{"formula": "CIn2Y6", "sg": "Fm-3m, No. 225", "case": "(1 1 1) surface plane, film 16.8 angstroms in thickness", "xc": "r²SCAN", "E_vac − EF [eV]": 3.64}
{"formula": "Mg5Sb", "sg": "Cmmm", "case": "(100) surface, 6.6 Å film", "xc": "HSE06", "calculated E_gap [eV]": 0.00}
{"formula": "AlIn2Zr", "sg": "I4/mmm, No. 139", "case": "(1 0 0) surface plane, film 10.3 angstroms in thickness", "xc": "WC", "remark": "doubtful", "electronic density of states near the Fermi level (within about 0.2 eV) [states/eV per atom]": 0.630}
{"formula": "MnP-type platinum silicide", "case": "Bi_Pt center, site fraction 1/16", "xc": "r²SCAN", "lattice parameter a [angstrom]": 5.844, "b-axis lattice constant [angstrom]": 3.655, "c [angstrom]": 5.932, "average of the 10 shortest interatomic distances from the doping site [angstrom]": 2.947, "relative variation of the volume per atom [%]": 5.095}
{"formula": "Co4FeNi4", "sg": "I4/mmm, No. 139", "case": "(0 0 1) surface plane, film 6.9 angstroms in thickness", "xc": "HSE06", "electronic density of states near the Fermi level (within about 0.2 eV) [states/eV per atom]": 0.189, "DOS spin polarization near EF [%]": 22.36, "maximum local spin moment [μB]": 3.368}
{"formula": "1T-TaS2", "sg": "P-3m1", "case": "Pb substituting for Ta, 11.1% Pb", "xc": "optB88-vdW", "remark": "doubtful: the cells may differ in a second way, such as a distortion that only some of them made, so their differences needn't come from the stated change", "electronic density of states near the Fermi level (within about 0.4 eV) [states/eV per atom]": 0.391}
{"formula": "InGaAs2", "sg": "P-4m2", "xc": "HSE06", "calculated largest gap near EF [eV]": 0.687, "calculated highest occupied to lowest unoccupied eigenvalue gap [eV]": 0.687, "lab value": "Ga0.5In0.5As (alloy, F-43m): band gap = 0.72 eV (polycrystal, 300 K, direct, n = 5e16 to 2.5e18 cm-3, photoconductivity)"}
{"formula": "Al2As8Ga3In3", "sg": "Cm, No. 8", "case": "Be_Al center (site 1 of 2), site fraction 1/6", "xc": "HSE06", "remark": "doubtful: it includes the strain energy of another functional's geometry", "substitutional energy [eV]": 1.71}
{"formula": "VNb2TaO8", "sg": "P2/m", "xc": "PBEsol", "electronic density of states near the Fermi level (within about 0.4 eV) [states/eV per atom]": 0.455, "DOS spin polarization near EF [%]": 32.68, "maximum local spin moment [μB]": 1.519}
{"formula": "ClF5Pb2", "sg": "I4mm, No. 107", "xc": "r²SCAN", "enthalpy of formation [eV/atom]": -2.06}
{"formula": "N4OSTi4", "sg": "Cm, No. 8", "xc": "PBEsol", "one-third of the trace of the high-frequency dielectric tensor": 7.015, "directionally averaged long-wavelength refractive index": 2.649}
{"formula": "Cu5NiPt2", "sg": "Pmmm, No. 47", "xc": "r²SCAN+SOC", "electronic density of states near the Fermi level (within about 0.4 eV) [states/eV per atom]": 0.818}